DFT results

At the rev-vdW-DF2//r²SCAN+rVV10 level, the reaction Si(tfac)* + Htfac(g) → Si(tfac)2* + H* (on O) (tfac = trifluoroacetylacetonate) at a top Si atom (originally bonded to 4 O) on amorphous SiO2 with 1.4 free OH per nm² (1.45 nm² cell) (remark: not checked against measurements; a state may be metastable; another Si also takes a fifth neighbour, which the equation doesn't show; one patch of a glass that a learned potential made; the site is in a strained three-membered ring; the surface is metastable, as it has a lower form) shows a reaction energy of the ligand's uptake of -0.77 eV.
According to PBEsol, the band of the Se-H stretch of weakly hydrogen-bonded SeH bonded to Si (one mode per cell) at the reacting site after the step H2Se(g) → SeH* + H* (at the two atoms of one dimer (bare Si and bare Si)) on otherwise Cl-terminated Si(001)-2×1 (2.4 nm² cell) (remark: the product may have lower forms) has a mean length of the stretching bonds of 1.491 Å.
At the r²SCAN+rVV10 on rescaled rev-vdW-DF2 geometries level, Zr in place of one Ir atom 0.8 Å below the Si-terminated IrSi(011) surface (axes b < a < c) (remark: the same calculation in rev-vdW-DF2 missed its lab check on pure metals) shows a substitution energy (Zr taken from solid Zr, Ir returned to solid Ir) of 0.06 eV.
At the r²SCAN+rVV10 on rev-vdW-DF2 geometries level, an ordered monolayer of the carboxylic acid C8H8O2 (R-COOH → RCOO* + H*, R = benzyl, H* on a surface anion) on clean AlN(10-10) surface (4.32 molecules per nm², 2 per cell) (remark: not checked against measurements) shows a reaction energy per molecule (from the uncoated surface and the gas, negative if favourable) of -4.64 eV.
At the r²SCAN with semicore states level, an In atom (bonded to 5 O at 2.08 to 2.22 Å) in amorphous In-Ga-Zn oxide (In:Ga:Zn = 4:1:1) (defect-free, quenched sample 7) (remark: such values missed their lab check, which had only other elements; a learned potential made the glass) shows a quadrupole coupling C_Q of ¹¹⁵In of -177 MHz.
According to rev-vdW-DF2//r²SCAN+rVV10, the reaction H(surface) + 1/2 I2(g) → I(surface) + 1/2 H2(g) on 4H-SiC(000-1):H (1 ML H on the top C layer) after substitution of 1.0 H nm⁻² by I (0.98 nm² cell) (remark: r2SCAN+rVV10 missed its lab check on metals; on the hexagonally stacked one of this polytype's two terraces) has a mean reaction energy (from zero up to this coverage) of 0.18 eV.
According to PBEsol ΔSCF on r²SCAN+rVV10 geometries, a Cl atom (bonded to Ta; one of 5 alike) of intact adsorbed TaCl5 on clean GaAs(110) (coverage 0.74 per nm²) (remark: its lab check passed, but had no case like this; less sure, as electrons probably drifted into a level that the hole pulls down) has a core-level Cl 2p3/2 binding energy (from the vacuum level of the adsorbate-free surface, calibrated to one measured line) of 203.93 eV.
At the LAK + Landauer transport level, F at the Σ11 (332)[1-10] symmetric tilt grain boundary in fcc Cu (substituting for Cu, 0.83 solute atoms per nm²) (remark: the same calculation in r2SCAN missed its lab check on pure metals' clean boundaries; may not be converged) shows a specific resistance added to the clean boundary's of 0.092 fΩ m², a specific resistance of 0.279 fΩ m², a mean electron reflection probability of 23.8 % and a Landauer conductance per area of 0.8540 ×10¹⁵ S/m².